When Li on Si's site in Si2ON2 (space group Cmc21) is calculated with HSE06, the magnitude of the Li displacement from its lattice site for defect charge +1 is 2.51 angstrom.